Relaxed structures from a DFT study of a free-standing (-111) film of 3 cation layers cut from monoclinic (P21/c) ZrO2; with 4 H2O taken up on each face per 44 Å² cell

They can include metastable forms, forms that only their symmetry keeps from distorting, and reference structures, such as a clean host or a free molecule. Many lattices were held, and may come from another functional. Learned potentials proposed many of the starting structures, and made any amorphous part.

A film (16 H, 32 O and 12 Zr atoms), relaxed in r2SCAN+rVV10:
60
Lattice="6.7597 0 0 3.2553 6.5656 0 0 0 27.4" pbc="T T F"
H 1.237 2.276 7.003
O 7.719 2.073 7.9
H 1.562 1.322 8.229
H 6.074 1.627 8.184
H 3.189 5.269 8.166
H 4.715 2.324 8.408
O 4.018 4.817 8.375
O 5.152 1.465 8.51
H 4.716 5.558 8.469
H 3.275 0.18 8.731
O 2.339 0.189 8.97
H 8.218 3.623 9.06
O 8.398 4.383 9.639
O 5.58 3.547 10.269
O 0.129 0.094 10.422
O 3.365 2.376 10.597
Zr 3.647 4.447 10.633
Zr 5.413 1.509 10.894
Zr 2.061 0.83 11.06
O 7.315 6.513 11.14
Zr 7.071 4.485 11.342
O 7.392 2.295 11.657
O 5.131 5.411 11.895
O 2.339 4.534 12.194
O 5.173 1.912 12.887
O 2.364 1.13 13.259
O 6.896 4.259 13.482
Zr 7.143 2.047 13.797
O 0.167 0.007 13.933
Zr 5.378 5.682 14.075
Zr 8.892 4.989 14.194
O 4.086 4.102 14.338
Zr 3.872 2.067 14.483
O 7.377 6.415 14.787
O 1.892 2.977 15.017
O 5.84 2.204 15.39
O 5.176 6.141 16.078
O 9.132 5.252 16.377
O 3.621 1.804 16.626
Zr 7.207 6.188 16.906
Zr 2.197 3.267 17.24
O 6.961 4.16 17.181
Zr 5.604 2.583 17.391
Zr 3.85 6.208 17.643
O 0.907 1.703 17.662
O 4.141 4.023 17.834
O 5.432 0.551 17.984
O 5.872 6.255 18.673
H 6.01 5.391 19.082
O 1.951 3.861 19.315
H 7.801 3.781 19.625
O 5.88 2.69 19.726
H 3.243 1.086 19.781
H 2.738 5.09 19.809
H 6.433 1.919 19.921
O 3.38 5.89 19.888
H 4.95 2.396 20.03
H 2.867 2.584 20.039
O 3.5 1.873 20.302
H 4.133 5.574 20.397

A film (16 H, 32 O and 12 Zr atoms), relaxed in r2SCAN+rVV10:
60
Lattice="6.7597 0 0 3.2553 6.5656 0 0 0 28.3" pbc="T T F"
H 1.236 2.275 7.019
O 7.716 2.07 7.915
H 1.559 1.318 8.244
H 6.071 1.626 8.196
H 3.187 5.265 8.179
H 4.713 2.325 8.418
O 4.016 4.813 8.388
O 5.149 1.466 8.522
H 4.714 5.554 8.483
H 3.273 0.178 8.744
O 2.336 0.186 8.983
H 8.217 3.62 9.074
O 8.395 4.382 9.651
O 5.577 3.546 10.282
O 0.126 0.093 10.434
O 3.362 2.375 10.611
Zr 3.643 4.446 10.647
Zr 5.411 1.509 10.905
Zr 2.057 0.828 11.074
O 7.312 6.513 11.152
Zr 7.069 4.484 11.354
O 7.389 2.294 11.668
O 5.128 5.41 11.908
O 2.335 4.536 12.209
O 5.171 1.911 12.899
O 2.359 1.129 13.271
O 6.893 4.257 13.494
Zr 7.139 2.046 13.807
O 0.164 0.006 13.944
Zr 5.376 5.677 14.088
Zr 8.884 4.995 14.212
O 4.081 4.1 14.356
Zr 3.868 2.061 14.494
O 7.369 6.414 14.806
O 1.887 2.978 15.03
O 5.835 2.196 15.402
O 5.166 6.135 16.092
O 9.133 5.262 16.393
O 3.616 1.812 16.632
Zr 7.193 6.187 16.946
O 6.949 4.159 17.149
Zr 2.188 3.278 17.228
Zr 5.595 2.598 17.396
O 0.884 1.731 17.69
Zr 3.858 6.226 17.654
O 4.119 4.012 17.867
O 5.429 0.56 18.019
O 5.866 6.289 18.649
H 2.79 0.485 19.227
O 8.671 3.918 19.319
H 7.735 3.927 19.559
O 5.857 2.639 19.779
H 2.789 5.116 19.819
H 6.294 1.78 19.882
O 3.487 5.857 19.912
H 4.935 2.477 20.105
H 2.687 2.783 20.057
H 4.317 5.405 20.12
O 3.289 2.029 20.385
H 3.009 1.825 21.281

A film (16 H, 32 O and 12 Zr atoms), relaxed in r2SCAN+rVV10:
60
Lattice="6.7597 0 0 3.2553 6.5656 0 0 0 28.6" pbc="T T F"
H 7.543 2.318 7.008
O 7.31 2.23 7.937
H 5.846 1.349 8.303
H 1.238 1.591 8.33
H 5.027 4.3 8.54
O 4.296 4.937 8.588
H 4.764 5.84 8.662
H 3.114 0.784 8.772
O 5.074 0.927 8.758
H 8.554 6.549 8.864
O 2.207 0.618 9.072
H 8.207 3.791 9.107
O 8.418 4.468 9.769
O 5.612 3.523 10.373
O 0.131 0.11 10.634
Zr 3.649 4.486 10.776
O 3.376 2.442 10.87
Zr 5.399 1.539 11.064
Zr 2.054 0.867 11.218
O 7.272 6.533 11.232
Zr 7.072 4.503 11.495
O 7.395 2.328 11.834
O 5.141 5.403 12.029
O 2.313 4.618 12.337
O 5.182 1.869 13.058
O 2.359 1.121 13.432
O 6.891 4.267 13.635
Zr 7.145 2.049 13.957
O 0.178 0.014 14.14
Zr 5.38 5.677 14.246
Zr 8.886 5 14.353
O 4.073 4.096 14.458
Zr 3.867 2.062 14.642
O 7.375 6.409 14.964
O 1.892 2.989 15.167
O 5.83 2.242 15.541
O 5.193 6.058 16.262
O 9.126 5.272 16.569
O 3.617 1.783 16.765
Zr 7.194 6.173 17.104
Zr 2.198 3.242 17.38
O 6.995 4.143 17.365
Zr 5.613 2.572 17.535
O 0.875 1.668 17.731
Zr 3.857 6.189 17.822
O 4.12 4 17.965
O 5.4 0.587 18.225
O 5.849 6.206 18.83
H 2.803 0.318 19.491
O 2.044 3.496 19.526
H 5.716 4.133 19.733
O 5.94 3.189 19.841
H 7.896 3.329 19.826
H 2.742 4.838 19.937
O 3.211 5.74 20.012
H 9.241 6.378 20.06
H 3.015 2.524 20.269
H 5.167 2.769 20.296
O 3.704 1.888 20.663
H 3.473 1.802 21.592

A film (16 H, 32 O and 12 Zr atoms), relaxed in r2SCAN+rVV10:
60
Lattice="6.7597 0 0 3.2553 6.5656 0 0 0 28.7" pbc="T T F"
H 1.651 2.621 7.021
O 2.129 2.786 7.836
H 3.451 3.867 8.132
H 2.191 1.899 8.33
O 4.108 4.448 8.586
H 4.905 3.905 8.743
H 4.989 6.512 8.779
H 3.943 0.682 8.914
O 4.936 0.811 8.955
H 8.532 6.467 9.048
O 2.335 0.589 9.175
H 8.314 3.88 9.183
O 8.413 4.523 9.908
O 5.623 3.536 10.446
O 0.15 0.07 10.692
O 3.383 2.41 10.906
Zr 3.638 4.479 10.905
Zr 5.413 1.518 11.125
Zr 2.07 0.856 11.311
O 7.292 6.527 11.464
Zr 7.07 4.493 11.602
O 7.39 2.302 11.904
O 5.134 5.39 12.135
O 2.326 4.541 12.455
O 5.177 1.913 13.13
O 2.348 1.128 13.525
O 6.889 4.26 13.738
Zr 7.137 2.049 14.044
O 0.165 0.009 14.203
Zr 5.375 5.68 14.34
Zr 8.879 4.999 14.461
O 4.074 4.104 14.587
Zr 3.866 2.066 14.722
O 7.367 6.414 15.052
O 1.887 2.988 15.261
O 5.829 2.219 15.631
O 5.182 6.083 16.352
O 9.118 5.282 16.66
O 3.614 1.79 16.856
Zr 7.186 6.184 17.195
O 6.984 4.149 17.436
Zr 2.193 3.247 17.467
Zr 5.606 2.579 17.622
O 0.869 1.678 17.835
Zr 3.849 6.198 17.916
O 4.114 4.01 18.052
O 5.393 0.593 18.317
O 5.844 6.209 18.922
H 2.796 0.322 19.583
O 2.034 3.519 19.611
H 5.71 4.149 19.814
O 5.933 3.205 19.924
H 7.887 3.35 19.912
H 2.736 4.853 20.029
O 3.211 5.752 20.107
H 9.244 6.393 20.161
H 3.005 2.543 20.356
H 5.159 2.788 20.382
O 3.693 1.906 20.75
H 3.461 1.821 21.679
